We ran SCAN+rVV10 on ZnAl3 (space group Cmmm, No. 65) and found that its DOS within ~0.2 eV of EF is 0.312 states/eV per atom and its ⟨vF⟩ is 12.55 10⁵ m/s.
We ran DFT-r2SCAN on L12 TiCo3 (space group Pm-3m, No. 221) (-3.6% biaxial strain in the (111) plane) (remark: doubtful) and found that its DOS within ~0.2 eV of EF is 0.796 states/eV per atom, its ⟨vF⟩ is 2.935 10⁵ m/s, its spin polarization near the Fermi level is -91.29 %, its highest spin moment of any atom is 1.238 μ_B, its E(ε) − E(0) is 46.00 meV/atom and its half-trace of the in-plane stress tensor (compression negative) is -19.10 GPa.
We ran DFT-HSE06 on ordered Zr0.25Ti0.75N (space group I4/mmm, No. 139) and found that its DOS within ~0.2 eV of EF is 0.335 states/eV per atom.
We ran optB86b-vdW on SrNiBr6 (space group R-3m, No. 166) (on the lattice of RaNiBr6) and found that its DOS within ~0.2 eV of EF is 0.443 states/eV per atom.
We ran r2SCAN+SOC on Hf3C2 (space group P-3m1, No. 164) (on the lattice of Sc3C2) and found that its DOS within ~0.2 eV of EF is 0.672 states/eV per atom.
When Mo2Cu3Ni (space group P-6m2, No. 187) (on the lattice of Mo2Ru3Ni) is calculated with DFT-PBEsol, the DOS within ~0.2 eV of EF is 0.890 states/eV per atom.
When CaCu2SiP (space group I4mm, No. 107) is calculated with optB88-vdW, the DOS within ~0.2 eV of EF is 0.209 states/eV per atom.
We ran DFT (LDA) on SrLaAgIn (space group F-43m, No. 216) and found that its DOS within ~0.2 eV of EF is 0.703 states/eV per atom, its ⟨vF⟩ is 4.311 10⁵ m/s, its arithmetic mean of the Voigt and Reuss shear moduli is 19.26 GPa, its Hill Young's modulus EH is 51.20 GPa, its elastic modulus C11 is 63.93 GPa and its elastic modulus C12 is 42.88 GPa.
We ran DFT-PBEsol on LaZn4Pd (space group F-43m, No. 216) and found that its DOS within ~0.2 eV of EF is 0.595 states/eV per atom, its directionally averaged bare plasma frequency is 4.448 eV and its ρ × λ (directional average) is 12.09 10⁻¹⁶ Ω m².
When TiNbSi2 (space group Immm, No. 71) is calculated with OFR2, the DOS within ~0.2 eV of EF is 0.456 states/eV per atom and the ⟨vF⟩ is 5.555 10⁵ m/s.
When RhRu3 (space group P63/mmc) is calculated with LDA (VWN) (remark: doubtful), the DOS within ~0.2 eV of EF is 0.940 states/eV per atom.
We ran DFT-r2SCAN on Ni2CuZn5 (space group I4/mmm, No. 139) and found that its DOS within ~0.2 eV of EF is 0.384 states/eV per atom.